According to DFT-PBEsol, Zr2VGe6 (space group C222) has a Debye temperature ΘD from the average sound velocity of 459.9 K.
At the PET-MAD-S 1.6 (machine-learned potential) level, Ge4SSeTe2 (space group R3m, #160) (R3m-type order, 30% pairs of dissimilar atoms) shows a Debye temperature ΘD from the average sound velocity of 226.8 K.
At the DFT-PBEsol level, Hf3Ta5N8 (space group Amm2, #38) shows a Debye temperature ΘD from the average sound velocity of 539.8 K.
At the DFT-r2SCAN level, MgAl3 (space group I4/mmm, #139) (same cell size and shape as VAl3) shows a Debye temperature ΘD from the average sound velocity of 660.6 K.